SnPbSi6 [P-42m]
functional: DFT-LDA
atomic volume: 23 A^3/atom

Ag2MgHgF6 [R-3]
functional: PET-MAD-S 1.6 (machine-learned potential)
atomic volume: 14 A^3/atom